formula	symmetry	case	method	remark	result
bare Ti(0001)	-	Hf atom (in Cl2Hf; bonded to 2 Cl, and to 5 Ti of the surface) of reacted HfCl4 (split into Cl2Hf (on Ti) and 2 × Cl (on Ti)), coverage 0.84 per nm²	r2SCAN ΔSCF on r2SCAN+rVV10 geometries	not checked against measurements; other products may be lower; less sure for a transition metal in a compound	core-level Hf 4f7/2 binding-energy shift (relative to Hf bonded to 4 Cl in gaseous HfCl4, after adding the adsorbate-free surface's work function) -5.01 eV; initial-state part of the Hf 4f7/2 shift (relative to Hf bonded to 4 Cl in gaseous HfCl4, after adding the adsorbate-free surface's work function) -1.30 eV; final-state (screening) part of the Hf 4f7/2 shift (relative to Hf bonded to 4 Cl in gaseous HfCl4, after adding the adsorbate-free surface's work function) -3.71 eV
hydroxylated HfO2(-111) of the monoclinic phase, with 2.3 terminal and 2.3 bridging OH groups per nm²	-	reaction O-H* + AlBr3 → O-AlBr2* + HBr (first ligand exchange), cell area 1.31 nm²	RPBE//r2SCAN+rVV10	r2SCAN+rVV10 missed its lab check on barriers; a lower path may exist; other bonds change too; the saddle covers only part of the step; the saddle may be that of another motion	activation barrier (from the start of the path) 0.68 eV; transition-state energy (relative to the separated reactants) -0.46 eV; overall barrier (largest rise from any state to a later one, desorption included) 0.70 eV
amorphous oxide of In and Ga in the atomic ratio 3:1	-	O atom (bonded to 3 In and 1 Ga; 3.93 Å from the defect) at an O vacancy holding one H (charge +1; as H on metal; the missing O was bonded to 3 In and 1 Ga; nearest metals In at 2.0 Å, In at 2.1 Å, Ga at 2.1 Å, In at 2.7 Å and Ga at 3.7 Å)	r²SCAN	not checked against measurements; a learned potential made the glass; without the cell's charged background, about 0.2 eV higher per unit of positive charge; with the core hole its sign may differ	initial-state O 1s binding-energy shift (relative to its element's mean in the defect-free film) -0.03 eV; initial-state O 1s binding-energy shift (relative to the same atom without the defect) 0.22 eV
amorphous indium tin zinc oxide (In:Sn:Zn = 1:1:1 in atomic ratio) with interstitial hydrogen	-	150-atom model no. 5	HSE06 + transition-state theory with r2SCAN prefactors	a learned potential made the glass; the activation energy is too high, to judge by measurements on In-Ga-Zn oxides	log10 of the defect's diffusivity in cm²/s (charge +1, at 100 °C) -19.2; log10 of the defect's diffusivity in cm²/s (charge +1, at 200 °C) -15.2; log10 of the defect's diffusivity in cm²/s (charge +1, at 300 °C) -12.7; log10 of the defect's diffusivity in cm²/s (charge +1, at 400 °C) -10.9
amorphous In-Ga-Zn oxide (In:Ga:Zn = 1:1:4)	-	In atom (bonded to 4 O and 1 H; to 4 O without the defect; 2.10 Å from the defect) at an O vacancy holding two H (charge 0; as two H on metals; the missing O was bonded to 1 In, 1 Ga and 2 Zn; nearest metals Ga at 1.8 Å, Zn at 2.1 Å, In at 2.4 Å, Zn at 2.6 Å and Ga at 3.3 Å)	LAK on r2SCAN geometries	such values missed their lab check, which had only other elements; a learned potential made the glass	quadrupole coupling C_Q of ¹¹⁵In -137 MHz
amorphous SiO2 with a surface OH density of 4.1 nm⁻²	-	reaction O-H* + SiMe2Cl2 → O-SiMe2Cl* + HCl (first ligand exchange), cell area 1.45 nm²	transition-state theory on HSE06-D3(BJ)//r2SCAN+rVV10 with a CCSD(T) cluster correction	r2SCAN+rVV10 missed its lab check on barriers; one patch of a glass that a learned potential made	log10 of the rate constant of crossing the barrier in s⁻¹ (from the adsorbed state, 300 °C) -1.3; log10 of the rate constant of crossing the barrier in s⁻¹ (from the adsorbed state, 400 °C) 0.6
N-doped Si (Fd-3m, 2.3×10²⁰ cm⁻³, 0.463 at.% substitutional N)	-	without spin-orbit coupling, r2SCAN cell size and shape kept as before doping, periodically spaced neutral dopants, local point group 3m	TASK on r2SCAN geometries	not checked against measurements; another form is close in energy, and other methods may prefer it	shift on doping of the lowest level into which the valence band edge splits (majority spin) -0.026 eV; spectral weight of the lowest level into which the valence band edge splits (majority spin) 64 %; shift on doping of the second-lowest level into which the valence band edge splits (majority spin) 0.060 eV; spectral weight of the second-lowest level into which the valence band edge splits (majority spin) 28 %
decomposition of chemisorbed or physisorbed SiCl2I to surface-bound SiClI and Cl on Co/Si-terminated CoSi2(110)	-	-	harmonic transition-state theory on RPBE//rev-vdW-DF2	-	log10 of the forward rate constant in s⁻¹ (200 °C) 7.5; log10 of the forward rate constant in s⁻¹ (300 °C) 8.5; log10 of the forward rate constant in s⁻¹ (400 °C) 9.1; log10 of the backward rate constant in s⁻¹ (300 °C, per site at unit coverages) 10.2
gas-phase ligand exchange between TiHF3 and SiH4 to form TiH2F2 and SiH3F	-	-	ωB97X-D3(BJ)	-	reaction entropy at 298 K and 1 bar 17.0 J/(mol K); zero-point contribution to the reaction enthalpy -1.4 kJ/mol
α-Al2O3	R-3c	Hf on Al's site next to Hf on Al's site, charge +1, spin 1/2, about D3 symmetry, nucleus: Al with 6 O at 1.84 to 1.97 Å, 3.27 Å from the atom with the most spin, mean of 6 alike	r2SCAN on HSE06 geometries	the isotropic part lacks core polarization	isotropic ²⁷Al hyperfine coupling a 0.61 MHz; axial ²⁷Al hyperfine coupling b (A∥ = a + 2b) 0.29 MHz
bare (110) surface of RuAl	-	ordered monolayer of the phosphonic acid C6H7O3P (R-PO(OH)2 → RPO3* + H2, R = phenyl), grafting density 3.19 molecules/nm², 2 per simulation cell	r2SCAN+rVV10 on rev-vdW-DF2 geometries	this kind of calculation missed its lab check; r2SCAN+rVV10's magnetism here may be an artefact; such changes were mostly too negative; the molecules pull a cation off the surface, and may etch it	change in work function on coating -1.59 eV
gas-phase conversion of TaH2Br3 to TaH3Br2 via protonolysis by H2 with release of HBr	-	-	PBE0-D3(BJ)//ωB97X-D3(BJ)	the same calculation in ωB97M-V missed its lab check on activation energies; the saddle lies below the separated products	activation enthalpy at 298 K (from separated reactants, singlet path) 131.8 kJ/mol
vitreous Al2SiO5	-	reaction Al-O + H2 → Al-H + H-O of one molecule with one Al-O bond, at one 1.7 Å bond picked for a low transition state and for a low product, with the attacked Al bonded to 4 O, and the leaving O to 2 Al at an angle of 126° to the bond, in the product	r2SCAN+rVV10	a learned potential made the glass; the attacked bond doesn't fully break	distance from the attacked Al to the leaving O 1.87 Å; distance from the attacked Al to the molecule's attacking H 1.80 Å; distance from the molecule's attacking H to the transferred H 2.15 Å; distance from the leaving O to the transferred H 0.98 Å
wurtzite InN	P63mc	W on In's site, charge +3, no free-carrier scattering, 1e20 defects/cm³, averaged over directions	HSE06 (partly with r2SCAN force constants) + T-matrix and Boltzmann transport	the same calculation in r2SCAN missed its lab check on dopants that give free carriers; the defect's scattering is probably a little low; from a small supercell, whose images affect the defect strongly	lattice thermal conductivity at 300 K (with only the defect's force-constant change) 57.4 W/(m K)
B2H6 adsorption on GaN(0001) covered by OH on 0.75 and H2O on 0.25 of the top Ga atoms	-	molecular adsorbate, areal density 0.95 nm⁻²	RPBE-D3//r2SCAN+rVV10	not checked against measurements; the slab has an unscreened polarization field; the surface is metastable, as it has a lower form; at best metastable, as a reacted form is lower in r2SCAN+rVV10	adsorption energy (negative if bound) -0.28 eV
third transition state for cleavage of the Si–O bond in the SiO2 cluster model SiF3-OSiH3 by HF2⁻ in aqueous solution	-	6 further explicit waters, etchant at 1 mol/L, associative path; at this point: H transfer	B3LYP-D4/C-PCM	-	Si-O distance (bond to the leaving group) 1.848 Å; magnitude of the imaginary frequency 310 cm-1
elemental silicon (Si)	-	complex formed by substitutional S and an O interstitial, lowest-energy structure taken separately for each charge	r²SCAN	-	lowest principal value of the elastic dipole (positive if it expands the crystal) (charge +2, Fermi level at the valence band top) 1.6 eV; middle principal value of the elastic dipole (positive if it expands the crystal) (charge +2, Fermi level at the valence band top) 2.8 eV; highest principal value of the elastic dipole (positive if it expands the crystal) (charge +2, Fermi level at the valence band top) 15.9 eV
the reaction Al(C2H5)(Cp)* → Al(C2H5)* + (Cp)* on Al/Cu-terminated θ-CuAl2(101)	-	-	optB88-vdW//rev-vdW-DF2	the same calculation in rev-vdW-DF2 missed its lab check	activation barrier from the adsorbed reactant 0.22 eV
polar Pca2_1 HfO2(001) slab between the Ti faces of two TiN(111) electrodes shorted together	-	8 cation planes thick, rock-salt TiN strained to fit the film, abrupt single-domain model, polarization counted from cubic fluorite, polarized from bottom to top, with one O moved from the film's outermost layer into the electrode at the top interface, one per 79 Å², neutral cell, planes counted from the interface that the polarization points away from	r2SCAN+rVV10	not checked against measurements; an electrode reconstructed; the defect may be spread over several sites	out-of-plane polar cation-anion offset in cation plane 2 0.27 Å; out-of-plane polar cation-anion offset in cation plane 3 0.28 Å; out-of-plane polar cation-anion offset in cation plane 4 0.28 Å; out-of-plane polar cation-anion offset in cation plane 5 0.29 Å; out-of-plane polar cation-anion offset in cation plane 6 0.28 Å; out-of-plane polar cation-anion offset in cation plane 7 0.28 Å
germanium (Ge)	-	substitutional W, at the measured lattice, charge -1, spin 1/2, about D2d symmetry, nucleus: W with 4 Ge at 2.44 to 2.45 Å, part of the defect and with the most spin	HSE06	transition-metal guests' couplings missed their lab check; the orbital term is left out, and may be large; the isotropic part lacks core polarization; in a test radical the isotropic part was over 25% off the all-electron value	axial ¹⁸³W hyperfine coupling b (A∥ = a + 2b) 18.4 MHz
CH2CHCH2 adsorbed on an IrSi(011) slab (axes b < a < c), Si-terminated and precovered with 5.1 Cl per nm²	-	supercell area of 1.57 nm²	optB88-vdW//rev-vdW-DF2	the same calculation in rev-vdW-DF2 missed its lab check on clean surfaces	formation energy (against CH4(g) and H2(g)) 2.71 eV; change in adsorption energy from the clean surface (positive if weaker) 0.78 eV
excess Cu atom in non-crystalline La2Si2O7	-	charge state q = +1, arithmetic mean over cells	r2SCAN+rVV10 on r2SCAN geometries	not checked against measurements; a learned potential made the glass	barrier to migrate 10 Å from its lowest site 1.46 eV
AlH3(N(CH3)3) adsorbed on Al/Rh-terminated RhAl(110) precovered with 5.9 Cl per nm²	-	supercell area of 1.01 nm²	rev-vdW-DF2	the layer rearranges into a higher form than its reference, and a lower one may exist	longest Al-H bond length within the adsorbate 1.86 Å
indium(III) phosphide (InP)	-	complex formed by a Be substitutional on In and P on the In site, charge -1, Cs symmetry, atom: the defect's Be, with 4 P as neighbours	r²SCAN	further local modes may be missing; the cell may be too small	on-site force constant (stiffest axis, with all other atoms held) 6.33 eV/Å²; on-site force constant (middle axis, with all other atoms held) 5.98 eV/Å²; on-site force constant (softest axis, with all other atoms held) 5.90 eV/Å²